First-principles data

formula & case & method & remark & energy of the molecule beside the bond before it reacts (relative to the free gas and the empty glass) [eV] \\
\hline
organosilicate glass (SiCOH) with two methyl groups to three Si (modelled as Si27C18O45H54) & reaction Si-CH3 + H2O → Si-OH + CH4 of one molecule with one Si-CH3 bond, at one 1.83 Å bond picked for a low transition state, with the attacked Si bonded to 3 O and 1 C, and the leaving C to 3 H and 1 Si at angles of 111°, 111° and 111° to the bond & rev-vdW-DF2 on r2SCAN+rVV10 geometries & not checked against measurements; the glass is a bond-switching model & -0.28 \\
OSG (SiCOH) with one methyl group per three Si atoms (modeled as Si$_{30}$C$_{10}$O$_{55}$H$_{30}$) & reaction Si-CH3 + H2 → Si-H + CH4 of one molecule with one Si-CH3 bond, site selected as typical, Si–C distance 1.83 Å, first shell of 3 O and 1 C for the attacked Si, 3 H and 1 Si for the leaving C, Si–C–neighbor angles 109°, 111°, 113° & r2SCAN+rVV10 & not checked against measurements; the glass is a bond-switching model & -0.07 \\
amorphous SiOCN with 11% H (modelled as Si40O40N18C10H14) & reaction Si-O + H2 → Si-H + H-O of one molecule with one Si-O bond, at one 1.66 Å bond picked for a low product, with the attacked Si bonded to 2 O, 1 N and 1 C, and the leaving O to 2 Si at an angle of 172° to the bond & r2SCAN+rVV10 & not checked against measurements; the glass is a bond-switching model & 0.03 \\
hydrogenated amorphous silicon carbonitride (SiCN:H) with 39% H (modelled as Si36N22C28H54) & reaction Si-CH3 + H2S → Si-SH + CH4 of one molecule with one Si-CH3 bond, at one 1.88 Å bond picked for a low transition state, with the attacked Si bonded to 1 N and 3 C, and the leaving C to 3 H and 1 Si at angles of 106°, 112° and 116° to the bond & rev-vdW-DF2 on r2SCAN+rVV10 geometries & not checked against measurements; the glass is a bond-switching model & -0.38 \\
non-crystalline SiC hydrogenated to 42 at.% H (cell formula Si$_{40}$C$_{44}$H$_{60}$) & reaction Si-C + NH3 → Si-NH2 + H-C of one molecule with one Si-C bond, for cleavage of one typical Si–C bond of length 1.9 Å, Si center bound to 4 C, departing C bound to 2 H and 2 Si, angles at C of 106°, 108° and 109° to the bond & PBE0-D3(BJ) on r2SCAN+rVV10 geometries & not checked against measurements; the glass is a bond-switching model & -0.04 \\
amorphous SiO$_{2}$ containing one OH for every six silicon atoms (simulated as Si$_{36}$O$_{75}$H$_{6}$) & reaction Si-OH + H2O → Si-OH + H2O of one molecule with one Si-OH bond, at one Si–O–H site with a 116° angle, chosen for a low-energy product, scissile bond 1.62 Å, 4 O on the attacked Si, 1 H and 1 Si on the leaving O & PBE0-D3(BJ) on r2SCAN+rVV10 geometries & not checked against measurements; the glass is a bond-switching model & 0.03 \\
Si$_{32}$C$_{16}$O$_{48}$H$_{32}$ model of organosilicate glass (SiCOH) in which one bridge in four is CH$_{2}$ & reaction Si-O + HF → Si-F + H-O of one molecule with one Si-O bond, scissile bond of 1.62 Å chosen to give a low-energy transition structure, attacked Si center bearing 3 O and 1 C, departing O 2-fold coordinated by Si with a bond angle of 127° & r2SCAN+rVV10 & not checked against measurements; the glass is a bond-switching model & -0.59 \\
Si$_{28}$B$_{6}$P$_{4}$O$_{75}$ model of BPSG with three B and two P for every 14 Si & reaction P-O + H2 → P-H + H-O of one molecule with one P-O bond, at a representative 1.56 Å P–O bond, attacked P coordinated by 4 O, leaving O by 1 P and 1 Si, P–O–Si angle 147° & r2SCAN on r2SCAN+rVV10 geometries & not checked against measurements; the glass is a bond-switching model & -0.03 \\
HfO$_{2}$ (amorphous) & reaction Hf-O + H2O → Hf-OH + H-O of one molecule with one Hf-O bond, for one 2.2 Å bond chosen as representative, with 6 O around the Hf under attack and 4 Hf around the leaving O, at 99°, 102° and 105° to the bond & r2SCAN+rVV10 & not checked against measurements; a learned potential made the glass; other bonds change too; the search is unsure in glasses with a metal & -1.33 \\
organosilicate glass (SiCOH) with one methyl group to each Si (modelled as Si22C22O33H66) & reaction Si-O + NH3 → Si-NH2 + H-O of one molecule with one Si-O bond, at one 1.63 Å bond picked as typical, with the attacked Si bonded to 3 O and 1 C, and the leaving O to 2 Si at an angle of 148° to the bond & rev-vdW-DF2 on r2SCAN+rVV10 geometries & not checked against measurements; the glass is a bond-switching model & 0.03 \\
La$_{2}$Si$_{2}$O$_{7}$ (amorphous) & reaction La-O + H2O → La-OH + H-O of one molecule with one La-O bond, for cleavage of one typical La–O bond of length 2.64 Å, La center bound to 8 O, departing O bound to 1 Si and 3 La, angles at O of 94°, 98° and 113° to the bond & rev-vdW-DF2 on r2SCAN+rVV10 geometries & not checked against measurements; a learned potential made the glass; other bonds change too; the search is unsure in glasses with a metal & -0.78 \\
amorphous SiO2 of ordinary density, built by bond switching & reaction Si-O + H2O → Si-OH + H-O of one molecule with one Si-O bond, at one 1.6 Å bond picked as typical, with the attacked Si bonded to 4 O, and the leaving O to 2 Si at an angle of 156° to the bond & r2SCAN on r2SCAN+rVV10 geometries & not checked against measurements; the glass is a bond-switching model & -0.35 \\